Computed values

crystal  system  functional  Al-N distance in the transition state (breaking bond) [Å]  magnitude of the transition state's imaginary frequency (rigid slab) [cm-1]  net Bader charge on the adsorbate in the transition state [e]  zero-point correction to the forward barrier [eV]
reaction Al(Me-amd)* → Al* + Me-amd* on Al/Sc-terminated Al3Sc(111)  Me-amd: N,N'-dimethylacetamidinate  rev-vdW-DF2  2.35  66  -0.65  -0.03
cleavage of the bond between Al and one N(CH3)2 ligand in Al(N(CH3)2)2(Me-amd)* yielding Al(N(CH3)2)(Me-amd)* and N(CH3)2* on the Al/Ni termination of NiAl(110)  Me-amd: N,N'-dimethylacetamidinate  rev-vdW-DF2  2.81  51  -0.32  -0.08